Simulation summary

We ran r2SCAN ΔSCF on r2SCAN+rVV10 geometries on a surface W atom (bonded to H and 10 W, and to C of the adsorbate; level with the adsorbate-free surface's top heavy atom; one of 2 alike) beside the adsorbed product of the step SiMe3* → SiMe2* + Me* (earlier: SiMe3(NMe2) dissociates at its bond to NMe2) on bare W(110) (coverage 0.88 per nm²) (remark: its lab check passed, but had no case like this; the product may have lower forms) and found that its W 4f7/2 core-level binding energy relative to E_F (calibrated against one experimental peak) is 31.25 eV, its W 4f7/2 binding energy shift relative to the substrate peak is -0.14 eV, its ΔBE_initial(W 4f7/2) vs. substrate peak is 0.02 eV and its screening component of the substrate-referenced tungsten 4f7/2 binding-energy shift is -0.16 eV.